DFT results

formula & symmetry & method & result \\
\hline
FrLiCdPo2 & I-4m2 & r2SCAN+SOC & valence spin splitting 1 meV; valence spin splitting coefficient α 0.11 eV Å; conduction spin splitting 2 meV; conduction spin splitting coefficient α 0.36 eV Å \\
rubidium sodium yttrium fluoride RbNaY$_{2}$F$_{8}$ & Pmmm & r2SCAN+SOC & valence spin splitting 0.00 meV; valence spin splitting coefficient α 0.00 eV Å; conduction spin splitting 0.00 meV; conduction spin splitting coefficient α 0.00 eV Å \\
barium beryllium hafnium oxide Ba$_{2}$Be$_{2}$HfO$_{6}$ & R-3m & r2SCAN+SOC & valence spin splitting 0.00 meV; valence spin splitting coefficient α 0.00 eV Å; conduction spin splitting 0.00 meV; conduction spin splitting coefficient α 0.00 eV Å \\
C$_{8}$H$_{6}$N$_{2}$S$_{6}$ & P2$_{1}$/c & r2SCAN+SOC & valence spin splitting 0.00 meV; valence spin splitting coefficient α 0.00 eV Å; conduction spin splitting 0.00 meV; conduction spin splitting coefficient α 0.00 eV Å \\
C$_{5}$H$_{5}$N$_{3}$O & P2$_{1}$/c & r2SCAN+SOC & valence spin splitting 0.00 meV; valence spin splitting coefficient α 0.00 eV Å; conduction spin splitting 0.00 meV; conduction spin splitting coefficient α 0.00 eV Å \\
BBr$_{3}$ & P6$_{3}$/m & r2SCAN+SOC & valence spin splitting 0.00 meV; valence spin splitting coefficient α 0.00 eV Å; conduction spin splitting 0.00 meV; conduction spin splitting coefficient α 0.00 eV Å \\
LaCsTeS & R3m & r2SCAN+SOC & valence spin splitting 0.00 meV; conduction spin splitting 0.00 meV; conduction spin splitting coefficient α 0.06 eV Å \\
CaAs$_{2}$O$_{6}$ & P6$_{3}$/mcm & r2SCAN+SOC & valence spin splitting 0.00 meV; valence spin splitting coefficient α 0.00 eV Å; conduction spin splitting 0.00 meV; conduction spin splitting coefficient α 0.00 eV Å \\
Rb2K2V2O7 & C2/m & r2SCAN+SOC & valence spin splitting 0.00 meV; valence spin splitting coefficient α 0.00 eV Å; conduction spin splitting 0.00 meV; conduction spin splitting coefficient α 0.00 eV Å \\
intermetallic Zr$_{2}$NiPtSn$_{2}$ & Pm & r2SCAN+SOC & valence spin splitting 0.00 meV; conduction spin splitting 10 meV; conduction spin splitting coefficient α 0.17 eV Å \\
strontium mercury oxide SrHgO$_{2}$ & R-3m & r2SCAN+SOC & valence spin splitting 0.00 meV; valence spin splitting coefficient α 0.00 eV Å; conduction spin splitting 0.00 meV; conduction spin splitting coefficient α 0.00 eV Å \\
Ba6AsN2Br3 & C2/m & r2SCAN+SOC & valence spin splitting 0.00 meV; valence spin splitting coefficient α 0.00 eV Å; conduction spin splitting 0.00 meV; conduction spin splitting coefficient α 0.00 eV Å \\
LaTa3O9 & C2/m & r2SCAN+SOC & valence spin splitting 0.00 meV; valence spin splitting coefficient α 0.00 eV Å; conduction spin splitting 0.00 meV; conduction spin splitting coefficient α 0.00 eV Å \\
K$_{2}$Rb$_{2}$OAt$_{2}$ & I4/mmm & r2SCAN+SOC & valence spin splitting 0.00 meV; valence spin splitting coefficient α 0.00 eV Å; conduction spin splitting 0.00 meV; conduction spin splitting coefficient α 0.00 eV Å \\
potassium tin fluoride K$_{2}$SnF$_{4}$ & Fdd2 & r2SCAN+SOC & valence spin splitting 0.00 meV; valence spin splitting coefficient α 0.10 eV Å; conduction spin splitting 3 meV \\
potassium sodium platinum oxide K$_{3}$NaPt$_{2}$O$_{6}$ & C2/m & r2SCAN+SOC & valence spin splitting 0.00 meV; valence spin splitting coefficient α 0.00 eV Å; conduction spin splitting 0.00 meV; conduction spin splitting coefficient α 0.00 eV Å \\
C$_{7}$H$_{6}$O$_{2}$ & P2$_{1}$/c & r2SCAN+SOC & valence spin splitting 0.00 meV; valence spin splitting coefficient α 0.00 eV Å; conduction spin splitting 0.00 meV; conduction spin splitting coefficient α 0.00 eV Å \\
potassium lithium lead sulfide KLiPbS$_{2}$ & C2/m & r2SCAN+SOC & valence spin splitting 0.00 meV; valence spin splitting coefficient α 0.00 eV Å; conduction spin splitting 0.00 meV; conduction spin splitting coefficient α 0.00 eV Å \\
hexagonal SrNiO3 & P63/mmc & r2SCAN+SOC & valence spin splitting 0.00 meV; valence spin splitting coefficient α 0.00 eV Å; conduction spin splitting 0.00 meV; conduction spin splitting coefficient α 0.00 eV Å \\
Mo$_{4}$La$_{3}$O$_{16}$F & P-1 & r2SCAN+SOC & valence spin splitting 0.00 meV; valence spin splitting coefficient α 0.00 eV Å; conduction spin splitting 0.00 meV; conduction spin splitting coefficient α 0.00 eV Å \\
intermetallic LiNbCoGa & F-43m & r2SCAN+SOC & valence spin splitting 32 meV; conduction spin splitting 0.00 meV; conduction spin splitting coefficient α 0.05 eV Å \\
gallium selenide GaSe$_{2}$ & P1 & r2SCAN+SOC & valence spin splitting 13 meV; valence spin splitting coefficient α 0.16 eV Å; conduction spin splitting 32 meV \\
Ba2CaOsN4 & Pmmn & r2SCAN+SOC & valence spin splitting 0.00 meV; valence spin splitting coefficient α 0.00 eV Å; conduction spin splitting 0.00 meV; conduction spin splitting coefficient α 0.00 eV Å \\
Ge$_{3}$Si$_{2}$O$_{25}$P$_{6}$ & P-31c & r2SCAN+SOC & valence spin splitting 0.00 meV; valence spin splitting coefficient α 0.00 eV Å; conduction spin splitting 0.00 meV; conduction spin splitting coefficient α 0.00 eV Å \\